Computed values

Compound & Space group & System & Functional & Remark & Result \\
\hline
alpha-quartz GeO2 & P3_121 & yttrium substituting for germanium (Y_Ge), charge 0, spin 1/2, about C1 symmetry & hybrid DFT (HSE06) & a lower, rearranged state exists & total germanium spin population -0.01 electrons; total oxygen spin population 1.02 electrons; total yttrium spin population -0.01 electrons \\
α-quartz SiO2(10-10) with 7.6 vicinal silanols per nm² & - & etch step (*O)2Si(OH)2 + H2O(g) → (*O)Si(OH)3 + *OH (H2O breaking the Si-O back bond; once the site has reacted with 1 H2O), 1.31 nm² cell & RPBE//r2SCAN+rVV10 & not checked against measurements & ΔE_ads prior to reaction (< 0 when bound) -0.33 eV; reaction energy from separated reactants to product 0.37 eV; product energy relative to the separated reactants at the best site found 0.07 eV \\
gas-phase ligand exchange between Ti(CH3)Cl3 and AlI3 to form Ti(CH3)Cl2I and AlClI2 & - & - & ωB97M-V//ωB97X-D3(BJ) & not checked against measurements & enthalpy of reaction at 298 K 5.3 kJ/mol; Δ_rG(100 °C, 1 bar) -1.8 kJ/mol; Δ_rG(200 °C, 1 bar) -3.8 kJ/mol; Δ_rG(300 °C, 1 bar) -5.7 kJ/mol; Δ_rG(400 °C, 1 bar) -7.7 kJ/mol \\
ferroelectric t-PbTiO3(001) (P4mm) between (001)-oriented aluminum plates with no voltage across them & - & 16 cation planes thick, ending in TiO2 below and PbO above, fcc Al strained to fit the film, abrupt single-domain model, at the bottom electrode & TASK on r2SCAN+rVV10 geometries & the same calculation in r2SCAN+rVV10 missed its lab check; carriers spilled into the film in r2SCAN+rVV10, so barriers and fields reflect a pinned band edge, not the interface; an electrode reconstructed; sensitive to the k-mesh; includes any change in the interface's bonding & n-type Schottky barrier for P away from the electrode relative to P toward it 0.32 eV \\
amorphous In-Ga-Zn oxide (In:Ga:Zn = 10:1:1) & - & O atom (bonded to 3 In at 2.03 to 2.16 Å), defect-free, quenched sample 6 & DFT (r2SCAN) & such values missed their lab check; a learned potential made the glass & ¹⁷O C_Q 4.24 MHz; asymmetry parameter of the nuclear quadrupole interaction 0.56 \\
wurtzite GaN & P63mc & Cd on Ga's site next to Mg on Ga's site, net spin 2 μB at charge 0 and 1 μB at charge -1 & HISS + one-dimensional multiphonon theory with HSE06 coupling & from an extrapolated curve; near or past the s-wave limit, so it only shows fast capture; such values missed their lab check badly, and real capture can be far faster & direct multiphonon-emission cross section for valence-band hole capture at 300 K, q = -1 1.2e-12 cm² \\
bare Mo(110) & - & ordered monolayer of the sulfonic acid C6H6O3S (R-SO3H → RSO3* + ½ H2, R = phenyl), 4.09 molecules per nm², 2 per cell & r2SCAN+rVV10 on rev-vdW-DF2 geometries & this kind of calculation missed its lab check; such changes were mostly too negative & work function difference (coated minus uncoated) -2.95 eV \\
m-HfO2 & - & interstitial copper complexed with aluminum substituting for hafnium (Cu_i–Al_Hf), in its lowest form at each charge & DFT (r2SCAN) & not checked against measurements & trap level E_t − E_v (0/+) 2.11 eV; pressure dependence of the (+1/0) level above E_V, d(E_T − E_V)/dP 3 meV/GPa; pressure dependence of the (+1/0) level depth below E_C, d(E_C − E_T)/dP 2 meV/GPa \\
reactant complex of the gas-phase oxidative addition Cu(hfac) + H2O → CuH(hfac)(OH) & - & singlet; hfac: hexafluoroacetylacetonate & PW6B95-D3(BJ)//ωB97X-D3(BJ) & not checked against measurements & relative enthalpy ΔH at 298 K (isolated reactants taken as zero) -76.4 kJ/mol \\
diffusion of the Ni self-interstitial along the coincidence interface of Si-terminated NiSi2(111) with N-terminated TiN(111) & - & matched at 7:12 surface cells, rotated by 10.9°, TiN strained by -2.8% and -2.8% & DFT (r2SCAN) & this method missed its lab check; an idealized interface; a path might leave an antisite behind & lowest-direction migration energy relative to bulk -0.40 eV; migration barrier in the easiest direction minus the bulk's, plus the segregation energy -1.95 eV \\
gaseous Rh(CO)4 & - & name: tetracarbonylrhodium & G0W0@ωB97X-D3(BJ)//ωB97X-D3(BJ) & not checked against measurements & electron binding energy of occupied level 1, numbered downward from the highest with degenerate levels taken together 7.3 eV; electron binding energy of occupied level 2, numbered downward from the highest with degenerate levels taken together 9.2 eV; electron binding energy of occupied level 3, numbered downward from the highest with degenerate levels taken together 9.5 eV; electron binding energy of occupied level 4, numbered downward from the highest with degenerate levels taken together 10.9 eV; electron binding energy of occupied level 5, numbered downward from the highest with degenerate levels taken together 15.0 eV; electron binding energy of occupied level 6, numbered downward from the highest with degenerate levels taken together 15.1 eV \\
AlOs & Pm-3m & site-exchange disorder, long-range order parameter 0.00, where 1 is ordered and 0 random, begun with parallel moments & LDA on PBEsol geometries & run without spin, though such a defect may be magnetic; the lattice partly rebuilt itself on relaxing; a cell changed shape, which a film might not allow; relaxed without spin & g(E_F), electronic density of states per atom at the Fermi level 0.59 states/(eV atom); ΔE per atom with respect to the ideal crystal 0.239 eV per atom \\
an extra Co atom in amorphous ZrSiO4 & - & mean over cells' lowest sites & PBEsol on r2SCAN geometries & not checked against measurements; a learned potential made the glass; this method may prefer other sites; an electronic state is unsure & trap level E_t − E_v (−/0) 3.48 eV \\
pristine β-Si3N4(10-10) & - & Cl atom (bonded to Si of the surface) of reacted SiH2Cl2 (split into ClH2Si (on N) and Cl (on Si)), coverage 0.76 per nm² & r2SCAN on r2SCAN+rVV10 geometries & other products may be lower & ground-state QTAIM charge of Cl -0.76 e; Bader charge of Cl with the core hole (hole charge included) 0.02 e; gain in QTAIM electron population of the adsorbate due to the core hole (exaggerates the charge transfer) 0.21 \\
Ru & P6_3/mmc & adsorbed S* on the (0001) facet, unreconstructed, with the B step (close-packed, with a triangular microfacet), on the vicinal (01-19) surface with terraces 10.5 Å wide on average, between A and B steps in turn, one S per 8.1 Å of step, with S at the step, in an fcc hollow, bonded to 1 Ru of the terrace and 2 Ru of the step's edge & DFT (PBEsol) & not checked against measurements & E − E(most stable terrace site) -0.09 eV \\
AlSb:Ge (F-43m, N_Ge = 5.4×10²⁰ cm⁻³, 3.12% of Al sites) & - & periodic array of neutral dopants, at the undoped r2SCAN+rVV10 lattice, no spin-orbit coupling & HSE06 on r2SCAN geometries & not checked against measurements & height of the L valley above the bottom of the conduction band in the pure host 0.191 eV; energy of the Γ valley above the CBM (undoped) 0.527 eV \\
the gas-phase oxidative addition Ru(chd)(CO)2 + PH3 → RuH(PH2)(chd)(CO)2 & - & chd: 1,3-cyclohexadiene & ωB97X-D3(BJ) & a species has a lower, rearranged form; the path may end in a higher isomer of the product & ΔS_rxn at 298 K and 1 bar -164.1 J/(mol K); vibrational zero-point term in Δ_rH 8.8 kJ/mol \\
amorphous In-Zn oxide (In:Zn = 1:2) & - & O atom (bonded to 1 In and 3 Zn; 3.68 Å from the defect) at interstitial H (charge -1; as H on metal; nearest metals Zn at 1.7 Å, Zn at 1.7 Å, Zn at 2.6 Å, Zn at 2.7 Å and Zn at 2.9 Å) & DFT (r2SCAN) & not checked against measurements; a learned potential made the glass; usually not the lowest form at this charge; includes a lasting rearrangement of the glass; without the cell's charged background, about 0.2 eV higher per unit of positive charge; with the core hole its sign may differ & O 1s XPS binding energy shift (initial-state approximation) referenced to the mean of all O sites in the defect-free film -0.32 eV; initial-state chemical shift of the O 1s XPS binding energy from the same atom's defect-free value 0.07 eV \\
monoclinic ZrO2 & P2_1/c & lanthanum substituting for zirconium complexed with carbon substituting for oxygen (La_Zr–C_O), charge -1, on the O site with 4 Zr at 2.15 to 2.27 Å, atom: C with 1 O at 1.54 Å, 3 Zr at 2.10 to 2.37 Å and 1 La at 2.48 Å, part of the defect & HSE06 ΔSCF on r2SCAN geometries & such values missed their lab check & C 1s BE shift referenced to the C_i defect with charge +4 -10.00 eV \\
indium gallium oxide (amorphous, 2 In per 1 Ga) & - & O atom (bonded to 3 In and 1 Ga; 3.79 Å from the defect) (the higher in coupling of 2 such) at interstitial H (charge +1; as a hydroxyl; nearest metals In at 2.5 Å, In at 2.6 Å, In at 2.8 Å, Ga at 2.8 Å and In at 3.1 Å) & HSE06 on r2SCAN geometries & such values missed their lab check; a learned potential made the glass & ¹⁷O C_Q 4.50 MHz \\
the reaction Rh(cyclo[C(CH2)CHCHCHCH])* → Rh* + cyclo[C(CH2)CHCHCHCH]* on Rh(100) & - & - & harmonic transition-state theory on optB88-vdW//rev-vdW-DF2 & the same calculation in rev-vdW-DF2 missed its lab check on barriers; an adsorbate's ring lies on the surface, and has nearly left its metal & log₁₀ of the forward rate constant k_f (s⁻¹) at 200 °C 5.1; log₁₀ of the forward rate constant k_f (s⁻¹) at 300 °C 6.4; log₁₀ of the forward rate constant k_f (s⁻¹) at 400 °C 7.3 \\
O-deficient, Ba-doped monoclinic Hf0.5Zr0.5O2 (P21/c), 3.12% of cation sites holding Ba and 1.56% of O sites empty for charge neutrality & - & clamped to the polar phase's (111) plane at +3% biaxial strain, in its own lowest orientation, one quasi-random Zr16Hf15BaO63 cell & HSE06 on r2SCAN+rVV10 geometries & not checked against measurements & highest occupied state relative to that of the polar Pca2_1 film (anion alignment) -0.03 eV; ΔE_C relative to the polar Pca21 film (aligned at the anions) 0.02 eV \\
C & Fd-3m & lattice vacancy complexed with a substitutional silicon atom (v_C–Si_C), charge +1, spin 1/2, about C2h symmetry, nucleus: C with 4 C at 1.54 to 1.56 Å, 1.54 Å from the atom with the most spin, mean of 2 alike & hybrid DFT (HSE06) & - & ¹³C hyperfine A-tensor eigenvalue closest to zero -5.35 MHz; intermediate-magnitude principal value of the ¹³C hyperfine tensor -7.59 MHz; ¹³C hyperfine tensor eigenvalue with the largest absolute value -8.32 MHz; core contribution to A_iso(¹³C) 0.21 MHz \\
gas-phase oxidative addition TaHCp2 + H2O → TaH2Cp2(OH) & - & - & transition-state theory with Eckart tunneling on ωB97M-V//ωB97X-D3(BJ) & this method missed its lab check on rates; needs a change of spin, so may be far slower; may be far slower at low pressure; a path in another spin may be far faster; strong spin-orbit coupling is left out & log10(k_∞/cm³ molecule⁻¹ s⁻¹) at 100 °C on the singlet surface -16.3; log10(k_∞/cm³ molecule⁻¹ s⁻¹) at 200 °C on the singlet surface -15.9; log10(k_∞/cm³ molecule⁻¹ s⁻¹) at 300 °C on the singlet surface -15.5; log10(k_∞/cm³ molecule⁻¹ s⁻¹) at 400 °C on the singlet surface -15.2 \\
hydroxylated hexagonal La2O3(0001), with 10.0 OH per nm² & - & O atom (in C7H12NOZr; bonded to H and Zr; accepting 2 H bonds from O) of the adsorbed product of the step O-Zr(C5H5)(NMe2)2* + H2O → O-Zr(C5H5)(NMe2)(OH)* + HNMe2 (earlier: ZrCp(NMe2)3 binds at O-H and loses NMe2 as HNMe2), coverage 0.83 per nm² & PBEsol ΔSCF on r2SCAN+rVV10 geometries & its lab check passed, but had no case like this; one of several forms of this termination; the surface is metastable, as it has a lower form; the product may have lower forms; a little less sure, as it converged slowly & E_B(O 1s) (adsorbate-free surface E_vac = 0, calibrated to one experimental line) 534.62 eV \\
Ti(0001) whose terrace holds 0.8 Br atoms per nm² & - & etch step *Ti + *Br → TiBr(g) (the Ti is an adatom, and takes Br from the terrace), 1.19 nm² cell & rev-vdW-DF2//r2SCAN+rVV10 & not checked against measurements; its electronic state is in doubt; r2SCAN+rVV10's magnetism here may be an artefact & ΔE_r for forming the adsorbed products, before they desorb 0.01 eV \\
amorphous In-Ga-Zn oxide (In:Ga:Zn = 1:3:6) & - & O atom (bonded to 2 Ga and 1 Zn; 2.63 Å from the defect) at an O vacancy (charge 0; the missing O was bonded to 2 Ga and 1 Zn; nearest metals Ga at 1.5 Å, Ga at 1.6 Å, Zn at 2.4 Å, Ga at 3.3 Å and Zn at 3.5 Å) & DFT (r2SCAN) & not checked against measurements; a learned potential made the glass; with the core hole its sign may differ & O 1s XPS binding energy shift (initial-state approximation) referenced to the mean of all O sites in the defect-free film 0.56 eV; initial-state chemical shift of the O 1s XPS binding energy from the same atom's defect-free value 0.18 eV \\
AlN(0001) with 75% F coverage relative to the top-layer Al sites & - & O atom (bonded to Mo, and to Al of the surface; one of 2 alike) of intact adsorbed MoO2Cl2, coverage 1.00 per nm² & r2SCAN+rVV10 & the slab has an unscreened polarization field; a bond of the surface opens & interatomic distance between bonded O and Mo atoms 1.74 Å; adsorbate–surface O–Al bond length 1.87 Å; z coordinate relative to the highest non-hydrogen atom of the slab without adsorbate 0.1 Å \\
aqueous Hf-O scission with HF as the etching species (Hf(OH)F2-OHf(OH)3 cluster for HfO2) & - & 3 further explicit waters, etchant at 1 mol/L, a path on which the metal first binds the new group & r2SCAN-D4/SMD//B3LYP-D4 & this method missed its lab check; includes the metal's uptake of water; the metal may hold too few waters; forms with a further bridge, which can be much lower, were left out & ΔG of the reactant complex vs. separated reactants (25 °C) -97.1 kJ/mol; ΔG‡(TS1) vs. separated reactants (Hf–F formation + H transfer, 25 °C) -76.6 kJ/mol; Gibbs free energy of the intermediate (bond intact, new non-water ligand on the metal) relative to the separated reactants at 25 °C -160.1 kJ/mol; Gibbs energy at 25 °C of the second transition state, where the hafnium–oxygen bond breaks, referenced to infinitely separated reactants -101.5 kJ/mol; ΔG(separated reactants → product complex) at 25 °C -120.5 kJ/mol \\
one F atom on free-standing pristine monolayer 1H-MoS2 & - & at the transition state for passing through & r2SCAN+rVV10 & bonds of the sheet break open & distance from the midplane of the sheet 0.97 Å; QTAIM charge of F -0.72 e; magnetic moment in the PAW sphere of F 0.09 μ_B; d_min(guest F–sheet Mo) 2.05 Å; maximum atomic displacement in the sheet 0.94 Å; sheet deformation energy 3.50 eV \\
silicon dangling bond back-bonded to three silicon atoms near the interface of HfO2 with Si(001) & - & 0.6 Å into the Si from interface 1, the upper (001) face of Si against HfO2, total charge 0, reaction: Si-H + HF → Si-F + H2 & HISS & one path at one site in one model; an end point may not be fully relaxed; not checked against measurements & E_rel of the initial state (ref. charge-neutral passivated site alone and free HF) 0.20 eV; reaction energy from isolated reactants to isolated products -0.66 eV \\
amorphous In-Ga-Zn oxide (In:Ga:Zn = 3:1:1) & - & In atom (bonded to 5 O; 3.59 Å from the defect) at interstitial H (charge -1; as H on metal; nearest metals In at 1.9 Å, In at 1.9 Å, Ga at 3.2 Å, Ga at 3.3 Å and Ga at 3.3 Å) & LAK on r2SCAN geometries & such values missed their lab check, which had only other elements; a learned potential made the glass; usually not the lowest form at this charge; the sign means little, as η is near 1 & ¹¹⁵In C_Q 263 MHz \\